At the PET-MAD-S 1.6 (machine-learned potential) level, MgH2 [Imma] (started as C2/m) shows a relative energy (rutile phase = 0) of 128.3 meV atom⁻¹.